Simulation summary

compound, system, theory, remark, shortest edge of the pseudocubic cell [Å], middle edge of the pseudocubic cell [Å], longest edge of the pseudocubic cell [Å]
"Sc-substituted Pbca HfO2 (antipolar orthorhombic), Sc/(all cations) = 6.25%, compensating O vacancy site fraction = 1.56%", "epitaxially strained to the (001) plane of the polar phase at +1% biaxial strain, in its own lowest-energy orientation, single Hf30Sc2O63 SQS", r2SCAN, not checked against measurements, 4.977, 5.080, 5.292